DFT results

Crystal, Symmetry, Theory, Result, experiment
cubic AsGa₁₆N₁₅, "Im-3m, No. 229", r2SCANh, ρ 7.38 g/cm3; E_hull (compound itself excluded from the hull) 614 meV per atom, -
Ca2Nb2O7, Fd-3m, DFT (r2SCAN), ρ 4.42 g/cm3; E_hull (compound itself excluded from the hull) 39 meV per atom; E_coh 6.50 eV/atom, Ca2Nb2O7 (phase not stated): density = 4.39 g/cm³
ScTiP, P4/nmm, DFT (r2SCAN), ρ 4.12 g/cm3; E_hull (compound itself excluded from the hull) -40 meV per atom; E_coh 5.28 eV/atom; N(EF) 0.65 per eV per atom, -
orthorhombic P₃Re, "Pnma, No. 62", DFT (r2SCAN), ρ 7.47 g/cm3; E_hull (compound itself excluded from the hull) 13 meV per atom; E_coh 4.84 eV/atom, P3Re (phase not stated): density = 7.3 g/cm³ (pycnometer)
NaBaYWO6, F-43m, DFT (r2SCAN), ρ 6.14 g/cm3; E_hull (compound itself excluded from the hull) 43 meV per atom; E_coh 6.15 eV/atom, -
Co2ZnGe, Fm-3m, DFT (r2SCAN), ρ 9.22 g/cm3; E_hull (compound itself excluded from the hull) 50 meV per atom; E_coh 3.73 eV/atom; N(EF) 0.34 per eV per atom, -
cubic RuSbZr, "F-43m, No. 216", r2SCAN+rVV10, ρ 8.36 g/cm3; E_hull (compound itself excluded from the hull) 79 meV per atom; E_coh 5.81 eV/atom; N(EF) 1.31 per eV per atom, -
CeRhCd, P-62m, DFT (r2SCAN), ρ 8.90 g/cm3; E_hull (compound itself excluded from the hull) 61 meV per atom; E_coh 4.07 eV/atom; N(EF) 1.13 per eV per atom, -
monoclinic La₂Ru₂Y₃, "C2/m, No. 12", DFT (r2SCAN), ρ 6.31 g/cm3; E_hull (compound itself excluded from the hull) 25 meV per atom; E_coh 4.97 eV/atom; N(EF) 0.73 per eV per atom, -
monoclinic Cu₂O₁₁Ta₄, "C2/c, No. 15", DFT (r2SCAN), ρ 8.18 g/cm3; E_hull (compound itself excluded from the hull) 34 meV per atom; E_coh 6.77 eV/atom, -
hexagonal C₂SiZr₄, "P6₃/mmc, No. 194", DFT (r2SCAN), ρ 5.92 g/cm3; E_hull (compound itself excluded from the hull) 178 meV per atom; E_coh 6.86 eV/atom; N(EF) 0.43 per eV per atom, -
triclinic O₂₈Si₇TcY₈, "P1, No. 1", DFT (r2SCAN), ρ 4.19 g/cm3; E_hull (compound itself excluded from the hull) 61 meV per atom; E_coh 6.79 eV/atom, -
triclinic Cu₇FeLu₂₄O₄₈, "P-1, No. 2", DFT (r2SCAN), ρ 9.30 g/cm3; E_hull (compound itself excluded from the hull) 32 meV per atom; E_coh 6.48 eV/atom, -
cubic GaZr₃, "Pm-3m, No. 221", DFT (r2SCAN), ρ 6.96 g/cm3; E_hull (compound itself excluded from the hull) 47 meV per atom; E_coh 5.33 eV/atom; N(EF) 0.64 per eV per atom, -
α-B₃GdO₆, -, DFT (r2SCAN), ρ 4.84 g/cm3; E_hull (compound itself excluded from the hull) 2 meV per atom; E_coh 6.91 eV/atom, -
tetragonal Na₄S₅U, "I4/m, No. 87", DFT (r2SCAN), ρ 3.67 g/cm3; E_hull (compound itself excluded from the hull) 31 meV per atom; E_coh 3.90 eV/atom, -